Simulation summary

With PBEsol on HSE06 geometries, we obtain for Si on Ga's site next to Si on Ga's site in zinc-blende GaP (F-43m) (charge +1, spin 1/2, about C2v symmetry, nucleus: P with 2 Si at 2.30 to 2.31 Å and 2 Ga at 2.42 Å, 2.3 Å from the atom with the most spin) a ∫(ρ↑ − ρ↓) dV over the atom's Voronoi cell of 0.108 electrons.

Calculations on a Fe atom occupying a Si lattice site in beta-silicon carbide (3C polytype, charge +1, spin 1/2, about D2d symmetry, nucleus: C with 4 Si at 1.88 to 1.89 Å, 3.62 Å from the atom with the most spin, mean of 4 alike) with r2SCAN on HSE06 geometries (remark: the ground state is unsure; may be spin-contaminated) yield a ∫(ρ↑ − ρ↓) dV over the atom's Voronoi cell of 0.003 electrons.

Calculations on an O vacancy defect paired with a W atom occupying a Hf lattice site in baddeleyite-type hafnium oxide (charge -2, spin 1, on the O site with 3 Hf at a mean 2.08 Å, about C1 symmetry, nucleus: Hf with 7 O at 2.05 to 2.26 Å, 3.73 Å from the atom with the most spin) with hybrid DFT (HSE06) (remark: the ground state is unsure) yield a ∫(ρ↑ − ρ↓) dV over the atom's Voronoi cell of 0.010 electrons and an integrated d spin density inside the atomic PAW sphere of 0.009 electrons.

Calculations on an Ag atom occupying a Hf lattice site in ordered Hf$_{0.5}$Zr$_{0.5}$O$_{2}$ (No. 7) (polar orthorhombic phase, Hf and Zr in alternate (001) planes, charge +1, spin 1, about C1 symmetry, nucleus: Zr with 7 O at 2.02 to 2.26 Å, 4.37 Å from the atom with the most spin) with DD-PBE0 on HSE06 geometries (remark: a lower, rearranged state exists) yield a ∫(ρ↑ − ρ↓) dV over the atom's Voronoi cell of -0.013 electrons.